Simulation summary

NaTiHfTe4 (Cm), cell parameters taken from NaCrHfTe4 by r2SCAN → computed bandgap 0.00 eV
cadmium disulfate (CdS2O7) (P-1) by HSE06 → computed bandgap 6.26 eV
CaZn2Ga (R-3m) by HSE06 → E_form -0.21 eV/atom
CaNiO (P4_2/mmc) by HSE06 → C44 35.49 GPa, VRH Poisson's ratio 0.278, longitudinal acoustic velocity (polycrystalline average) 6.254 km s⁻¹, polycrystalline transverse sound velocity 3.469 km s⁻¹, Debye temperature ΘD from the average sound velocity 470.7 K
Ba2SrIrO6 (Fm-3m) by HSE06 (remark: doubtful: it includes the strain energy of another functional's geometry) → E_form -2.08 eV/atom
Ga2Se2Te (I4_1md) by r2SCAN → computed minimum direct energy gap 2.183 eV
Al4S4SeTe (C2/m) by LDA → computed minimum direct energy gap 1.057 eV
Fe3Pd (Immm) by PET-OMat-S (machine-learned potential) (remark: without LO-TO splitting) → highest phonon wavenumber at q = 0 (without LO–TO splitting) 260 cm^-1
CoSi2 (I4/mcm) by r2SCAN → E_form -0.22 eV/atom; vs observed: CoSi2 (Fm-3m): formation enthalpy -24.6 kcal/mol (298 K)
HfTiAg (I4mm) by HSE06 → computed bandgap 0.00 eV
InAlPSb (Pmc2_1) by r²SCANh → computed minimum direct energy gap 1.267 eV
BaSn3O4 (P-62c) by MACE-MPA-0 (machine-learned potential) → E_form -1.82 eV/atom